| Formula | Symmetry | Case | Functional | Result |
|---|---|---|---|---|
| SnPtO4 | I4_1md, No. 109 | (110)-oriented surface, slab thickness = 4.6 Å | r²SCAN | electron affinity 6.08 eV |
| ordered Ta3W0.5Mo0.5 | I4/mmm, No. 139 | (100)-oriented surface, slab thickness = 9.1 Å | SevenNet-l3i5 (machine-learned potential) | surface energy 1.96 J/m2 |